DFT results

low-density amorphous InGaZnO4 (5.24 g/cm³), O atom (neighbours Zn at 1.88 Å (which has 3 O), Zn at 2.00 Å (4 O), Zn at 2.03 Å (4 O), Zn at 2.06 Å (5 O)), defect-free quenched configuration #5 by r2SCAN (remark: not checked against measurements; a learned potential made the glass) => initial-state ΔBE(O 1s) vs. the O mean in the defect-free film 0.30 eV